DFT results

crystal; space group; method; Hf 5d orbital occupancy per atom; occupied Hf 5d band centre relative to EF [eV]; Ir 5d orbital occupancy per atom; occupied Ir 5d band centre relative to EF [eV]; Ga 4s orbital occupancy per atom; occupied Ga 4s band centre relative to EF [eV]
Hf2Ir5GaB2; P4/mbm; r2SCAN; 2.9; -4.25; 7.9; -4.11; 1.1; -8.37